Calculated properties

Within DFT (PBEsol), tetragonal HfPd (P4/nmm) (remark: doubtful) is found to have a mean Fermi speed of 2.779 10⁵ m/s.
Within r2SCAN meta-GGA, tetragonal Cd3HgTl4Cl4 (I-42m) (biaxially strained by +2.4% in the (001) plane) is found to have a calculated bandgap energy of 0.00 eV.
Within PBEsol+DMFT, tetragonal CoIn2 (I4/mcm) is found to have a largest long-lived d-shell local moment in the paramagnetic state of 0.231 μ_B, a maximum instantaneous local moment of a d shell of 1.401 μ_B and a quasiparticle mass enhancement factor m*/mb of 1.401.
Ta2V2CN (Pm) was studied in DFT (PBEsol), where its volume equals 12.0 Å3/atom.
Ge5S2SeTe2 (C2/m) was studied in WC (remark: doubtful: it includes the strain energy of another functional's geometry), where its heat of formation equals -0.19 eV/atom.
Within DFT (PBEsol), rutile-type ZrO2 (biaxially strained by +3% in the (001) plane) is found to have a calculated bandgap energy of 3.44 eV. In experiments on unstrained ZrO2 (phase not stated), the band gap is 5.8 eV.
Within PET-OMat-S (machine-learned potential), SrScZn4 (Pmmm) (on the lattice of CaScZn4) (remark: without LO-TO splitting) is found to have a top zone-centre optical mode of 234 cm-1.
Within PET-MAD-S 1.6 (machine-learned potential), Sr2Cd4AlInSi2 (C2) is found to have a bulk modulus K of 53 GPa.